HSE06 predicts that a (001)-oriented BaSnBi₂ surface (space group No. 63) (9.0 Å film) has a theoretical band-gap energy of 0.00 eV.

optB86b-vdW predicts that a neutral Cu vacancy defect (VCu) in TiAgCu₄ (space group No. 216) (24-atom cell) has a N(E) within ~0.4 eV of EF of 0.630 states/eV per atom.